CoPt (space group C2/m), (001) surface, 4.4 Å film by PBEsol => average nearest-neighbor distance 2.504 angstrom, geometric slab thickness excluding atomic radii 2.878 angstrom, shortest nearest-neighbor distance 2.504 angstrom
VCrSe2 (space group P-3m1), (10-10) surface, 12.6 Å film by PBEsol (remark: not the ground state; doubtful) => average nearest-neighbor distance 2.488 angstrom, geometric slab thickness excluding atomic radii 11.41 angstrom, shortest nearest-neighbor distance 2.393 angstrom
PbGe (space group R-3m), (11-20) surface, 3.4 Å film by LDA => average nearest-neighbor distance 2.667 angstrom, geometric slab thickness excluding atomic radii 1.234 angstrom, shortest nearest-neighbor distance 2.492 angstrom
(100)-oriented PtNiSi₂ surface (space group Pmn2₁), 5.3 Å film by PBEsol => average nearest-neighbor distance 2.289 angstrom, geometric slab thickness excluding atomic radii 3.376 angstrom, shortest nearest-neighbor distance 2.229 angstrom
HgMgSeTe (space group R3m), (11-20) surface, 11.2 Å film by PBE => average nearest-neighbor distance 2.669 angstrom, geometric slab thickness excluding atomic radii 9.863 angstrom, shortest nearest-neighbor distance 2.550 angstrom
(001)-oriented MoGe₂ surface (space group Pnma), 8.5 Å film by PBEsol => average nearest-neighbor distance 2.568 angstrom, geometric slab thickness excluding atomic radii 6.927 angstrom, shortest nearest-neighbor distance 2.513 angstrom
W3Ge2Si4 (space group C2/m), (110) surface, 7.6 Å film by LDA => average nearest-neighbor distance 2.522 angstrom, geometric slab thickness excluding atomic radii 6.572 angstrom, shortest nearest-neighbor distance 2.476 angstrom
(100)-oriented IrCuAl₄ surface (space group I422), 9.1 Å film by PBE => average nearest-neighbor distance 2.491 angstrom, geometric slab thickness excluding atomic radii 7.946 angstrom, shortest nearest-neighbor distance 2.450 angstrom
(100)-oriented VS₂ surface (space group P4₂/mnm), 11.3 Å film by PBEsol => average nearest-neighbor distance 2.237 angstrom, geometric slab thickness excluding atomic radii 11.03 angstrom, shortest nearest-neighbor distance 2.189 angstrom
(001)-oriented NaLuO₂ surface (space group I4₁/amd), 7.5 Å film by PBE => average nearest-neighbor distance 2.185 angstrom, geometric slab thickness excluding atomic radii 5.663 angstrom
(100)-oriented PdNiSi₂ surface (space group Pmn2₁), 6.8 Å film by PBEsol => average nearest-neighbor distance 2.282 angstrom, geometric slab thickness excluding atomic radii 4.990 angstrom, shortest nearest-neighbor distance 2.210 angstrom
(11-20)-oriented CaFCl surface (space group P6₃/mmc), 3.9 Å film by PBE => average nearest-neighbor distance 2.392 angstrom, geometric slab thickness excluding atomic radii 2.522 angstrom, shortest nearest-neighbor distance 2.146 angstrom